When Mn(BF4)2 (C2/m) is calculated with r²SCAN+U+rVV10, the field gradient Vzz (Mn) is 4.65 ×10²¹ V/m², the field gradient's asymmetry (Mn) is 0.93, the quadrupole coupling size (Mn) is 37.1 MHz, the highest NQR line (Mn) is 9.93 MHz, the field gradient Vzz (B) is -0.61 ×10²¹ V/m² and the field gradient's asymmetry (B) is 0.18.